Calculated properties

* hydrogen-covered 2×1 silicon (001) surface, band of the twist of SiH2 bonded to two Si (2 modes per cell) at the reacting site before the step H* + H* → H2(g) (with both atoms from the first of two neighbouring top atoms that aren't dimerised (SiH-H and SiH-H); each site atom also has an outer H), 2.4 nm² cell: rev-vdW-DF2 (remark: not checked against measurements) infrared intensity (per cell, field normal to the surface) 0.0 km/mol
* α-cristobalite SiO2(101) with a single-silanol density of 4.9 nm⁻², band of the torsion of OH bonded to Si (the 3rd highest in wavenumber of 3 such; one mode per cell) at the reacting site after the step O-H* + SiMe2(NMe2)2 → O-SiMe(NMe2)2* + CH4, 1.6 nm² cell: rev-vdW-DF2 (remark: not checked against measurements; the product may have lower forms; less sure, as it couples to atoms that were held) infrared intensity (per cell, field normal to the surface) 1.5 km/mol
* β-Si3N4(0001) (NH2: 6.0 nm⁻², NH: 6.0 nm⁻²), band of the Si-N stretch of NH2 bonded to Si (mixed with the motion of the slab's own bonds; skeletal bend at Si bonded to four N; 9 modes per cell), 1.5 nm² cell: DFT-PBEsol (remark: not checked against measurements) infrared intensity (per cell, field normal to the surface) 87 km/mol